Calculated properties

Calculations on *CH2C(CH)OH → *CH2C(CH)O + *H over Ru(10-15) with r2SCAN+rVV10//rev-vdW-DF2 (remark: the same calculation in rev-vdW-DF2 missed its lab check) yield a forward activation barrier from the adsorbed reactant of 0.44 eV.

With rev-vdW-DF2, we obtain for the reaction Mo(EtCp)* → Mo* + (EtCp)* on Mo(110) (remark: this method missed its lab check) a forward activation barrier from the adsorbed reactant of 0.25 eV.